Computed values

Calculations on rhombohedral MgCdTeSe (space group No. 160) (at 300 K) with r²SCAN+rVV10 yield a heat-carrier mean free path (median) of 50 nm, a κ-weighted median phonon speed of 1.8 km s⁻¹ and a thermal-conductivity-weighted median phonon lifetime of 28 ps.